| Formula | Case | Method | Remark | Result |
|---|---|---|---|---|
| clean Si(001)-(2×1) | reaction SiH4(g) → SiH3* + H* (dissociative adsorption) at neighbouring atoms of two dimers in one row (bare Si and bare Si), 2.36 nm² simulation cell | transition-state theory on HSE06-D3(BJ)//r2SCAN+rVV10 | r2SCAN+rVV10 missed its lab check on barriers; a state with two lone dangling bonds may have a lower, spin-polarized form | log10 r (r in s⁻¹ per free site), from the gas phase at 1 Torr and 400 °C 3.1; log10 r (r in s⁻¹ per free site), from the gas phase at 1 Torr and 600 °C 3.2; log10 r (r in s⁻¹ per free site), from the gas phase at 1 Torr and 800 °C 3.2; log10 r (r in s⁻¹ per free site), from the gas phase at 1 Torr and 1000 °C 3.3; common logarithm of the rate constant in s⁻¹ for the adsorbed reactant to cross the barrier at 400 °C 8.9; common logarithm of the rate constant in s⁻¹ for the adsorbed reactant to cross the barrier at 600 °C 9.7 |
| silanol-terminated alpha-cristobalite SiO2 (101) surface, 4.9 OH nm⁻², all single silanols | etch step (*CH2)2(*O)SiF + CH3F(g) → (*CH2)(*O)SiF2 + *CH2(CH3) (CH3F breaking the Si-C back bond; CH2 in place of two of the site's O neighbours), in-plane supercell area: 1.63 nm2 | transition-state theory on rev-vdW-DF2//r2SCAN+rVV10 | r2SCAN+rVV10 missed its lab check on barriers | log10 r (r in s⁻¹ per free site) from the gas phase at 1 Torr, 25 °C -47.9; log10 r (r in s⁻¹ per free site) from the gas phase at 1 Torr, 250 °C -26.6; log10 r (r in s⁻¹ per free site) from the gas phase at 1 Torr, 600 °C -15.0; lg(k/s⁻¹) at 25 °C, reactant already adsorbed -44.0; lg(k/s⁻¹) at 250 °C, reactant already adsorbed -20.2; lg(k/s⁻¹) at 600 °C, reactant already adsorbed -7.5 |
| clean 2×1 two-atomic-layer Ge film on Si(001) | reaction PH3(g) → PH2* + H* (dissociative adsorption) at the two atoms of one dimer (bare Ge and bare Ge), 2.36 nm² simulation cell | transition-state theory on HSE06-D3(BJ)//r2SCAN+rVV10 | r2SCAN+rVV10 missed its lab check on barriers | log10 r (r in s⁻¹ per free site), from the gas phase at 1 Torr and 400 °C 2.7; log10 r (r in s⁻¹ per free site), from the gas phase at 1 Torr and 600 °C 2.7; log10 r (r in s⁻¹ per free site), from the gas phase at 1 Torr and 800 °C 2.7; log10 r (r in s⁻¹ per free site), from the gas phase at 1 Torr and 1000 °C 2.7; common logarithm of the rate constant in s⁻¹ for the adsorbed reactant to cross the barrier at 400 °C 4.8; common logarithm of the rate constant in s⁻¹ for the adsorbed reactant to cross the barrier at 600 °C 6.5 |